DFT results

[transition-state theory on optB88-vdW//r2SCAN+rVV10] amorphous HfO2 with 6.7×10¹⁴ OH/cm², reaction O-H* + HfCp(OMe)3 → O-Hf(C5H5)(OMe)2* + MeOH (HfCp(OMe)3 = (cyclopentadienyl)trimethoxohafnium) at a full inhibitor layer of bis(dimethylamino)dimethylsilane (bound by SiMe2(NMe2)2 + H* → SiC4H12N* + C2H7N; 1.7 per nm²), surface cell area 1.19 nm², p = 10 Pa (remark: not checked against measurements; from a constrained structure, not a true saddle; includes a rearrangement of the surface; one patch of a glass that a learned potential made; the top may be a constrained point on the way into the layer; with estimated vibrations): log10 of the site-normalized net reaction rate in s⁻¹ at 150 °C, with competing channels neglected = -5.0, log10 of the site-normalized net reaction rate in s⁻¹ at 250 °C, with competing channels neglected = -5.3, log10 of the site-normalized net reaction rate in s⁻¹ at 350 °C, with competing channels neglected = -5.4